Computed values

| formula | system | method | remark | solute segregation energy, referenced to a substitutional site in bulk Ir (negative values favour segregation) [eV] |
|---|---|---|---|---|
| fcc Ir Σ7 (321)[-111] symmetrical tilt boundary containing Ti | X_Ir substitutional at the GB, distance to GB plane 2.0 Å, one X atom per 0.83 nm² | r²SCAN | this method missed its lab check | -0.03 |